Calculated properties

crystal, symmetry, system, method, remark, result, lab value
post-perovskite Al2O3(041), -, -, DFT (r2SCAN), -, surface energy 0.63 J/m², Al2O3 (phase not stated): mean surface energy = 0.905 J/m² (face)
NiPd4O5, "P42/m, #84", -, r2SCAN+U, -, shear modulus 43 GPa; Young's modulus 118 GPa, -
AgCd2GaS4, Pmn21, -, HSE06+D3, -, theoretical band gap 2.32 eV, "optical gap = 2.15 eV (orthorhombic, 300 K)"
GdInO3, "R-3, #148", temperature: 300, "Boltzmann equation in PET-OMat, on a structure that the potential relaxed and DFT didn't", -, share of the lattice thermal conductivity that is tunnelling between modes at 300 K by the Boltzmann equation in a learned potential 5.07 %; share of the heat-carrying phonons' scattering that is by four-phonon collisions at 300 K by the Boltzmann equation in a learned potential 3.7 %; free path beyond which half of the heat is carried at 300 K by the Boltzmann equation in a learned potential 67.6 nm; lattice thermal conductivity along a at 300 K by the Boltzmann equation in a learned potential 7.14 W/(m K); lattice thermal conductivity along b at 300 K by the Boltzmann equation in a learned potential 7.14 W/(m K); lattice thermal conductivity along c at 300 K by the Boltzmann equation in a learned potential 6.47 W/(m K), -
D88 Zr5Si3, -, -, anisotropic Eliashberg theory in r2SCAN, -, "superconducting temperature by anisotropic Eliashberg theory in r2SCAN, with any correction for spin-orbit coupling 0.0 K", -
Sc4NbV3Ir8Sb8, "P-4, #81", -, DFT (r2SCAN), -, density 10.30 g/cm³; energy above competing phases 1 meV/atom; cohesive energy 5.58 eV/atom, -
ScAl2N3, "Cmc21, #36", -, an optimally tuned hybrid, -, theoretical band gap 4.72 eV, -
TiAlGe, "Cmcm, #63", -, DFT (r2SCAN), -, shear modulus 83 GPa; Young's modulus 202 GPa, -
Be3P2, "P213, #198", "temperature: 300, bands: hse06, carriers: electrons, doping: 19", r2SCAN's bands fitted to HSE06's (with spin-orbit coupling), -, "band gap of the bands used, in HSE06 with spin-orbit coupling 1.64 eV", -
NaSb5Te8, "P2/m, #10", -, r2SCAN+rVV10, -, density 6.06 g/cm³; energy above competing phases 4 meV/atom; cohesive energy 2.73 eV/atom, -
NaInBiSb3, "Pnma, #62", "temperature: 600, bands: hse06, doping: 19", r2SCAN's bands fitted to HSE06's (with spin-orbit coupling), -, "band gap of the bands used, in HSE06 with spin-orbit coupling, negative for an overlap 0.39 eV", -
PbSc3Te6(001), "C2/m, #12", -, DFT (r2SCAN), -, surface energy 0.25 J/m², -
SbTe5, "R-3m, #166", -, rev-vdW-DF2, -, density 6.57 g/cm³; energy above competing phases 70 meV/atom; states at Fermi level 0.68 per eV per atom, -
Cu2MoO4, "I-4, #82", -, r2SCAN+U, -, density 4.94 g/cm³; energy above competing phases 113 meV/atom, -
Ba4Au3Sn20, "R3m, #160", -, DFT (r2SCAN), -, shear modulus 15 GPa; Young's modulus 40 GPa, -
TlInGaI3, "P21/m, #11", -, r2SCAN+rVV10, -, magnetic moment 0.00 μB per atom, -
Bi6ThO12(-321), "P1, #1", -, DFT (r2SCAN), -, surface energy 0.50 J/m², -
ZnSb2, "P43212, #96", -, DFT (r2SCAN), -, volume 27.4 Å³ per atom, -
rock-salt NiO, -, temperature: 300, r2SCAN+U, -, share of the heat-carrying phonons' scattering that is by four-phonon collisions at 300 K by the Boltzmann equation in r2SCAN+U 9.4 %; free path beyond which half of the heat is carried at 300 K by the Boltzmann equation in r2SCAN+U 161.1 nm; rise in the lattice thermal conductivity in r2SCAN+U at 300 K with one isotope of each element 4.0 %, -
PtGe2(110), "Pnnm, #58", -, DFT (r2SCAN), -, surface energy 0.99 J/m², -
LiYF4, "I41/a, #88", -, an optimally tuned hybrid (PBE-based), -, tuned share of exact exchange at short range 44.8 %; spread of the Wannier function that it's tuned on 0.59 Å², -
Be3WN4, "P-43m, #215", -, hybrid DFT (HSE06), -, theoretical least direct gap 4.46 eV; theoretical band gap with spin-orbit coupling 4.29 eV, -
CsNbO3, R-3, -, hybrid DFT (HSE06), -, formation energy -2.53 eV per atom, -
SiBCP, R3m, (01-18) surface, r2SCAN+rVV10, may be polar, surface energy 2.42 J/m², -
Dy3Er3Pb2B2(100), "Pmmm, #47", -, DFT (r2SCAN), -, surface energy 1.19 J/m², -
ScZr5Ni3, "Fmmm, #69", -, DFT (r2SCAN), -, magnetic moment 0.00 μB per atom, -
TlGaF6, "R-3, #148", -, DFT (r2SCAN), -, density 6.05 g/cm³; energy above competing phases 14 meV/atom; cohesive energy 3.71 eV/atom, -
Cs2Pt3Se4, Fmmm, -, r2SCAN+rVV10, -, density 7.56 g/cm³; energy above competing phases -9 meV/atom; cohesive energy 4.23 eV/atom, -
AgGa3, Pmm2, spin-orbit: if heavy, isotropic Eliashberg theory in r2SCAN, -, "superconducting temperature by isotropic Eliashberg theory in r2SCAN, with any correction for spin-orbit coupling 4.3 K", -
Ba2HgTe3, Pnma, (100) surface, DFT (r2SCAN), -, surface energy 0.39 J/m², -
WO3, "P21/c, #14", -, "r2SCANh, of the electrons alone, at long wavelengths", -, refractive index 2.224; birefringence 0.255, "WO3 (phase not stated): refractive index = 2 (at 2000 nm, thin-film databook value)"
Ba3Lu2Y2O9, "R3, #146", -, DFT (r2SCAN), -, shear modulus 55 GPa; Young's modulus 142 GPa, -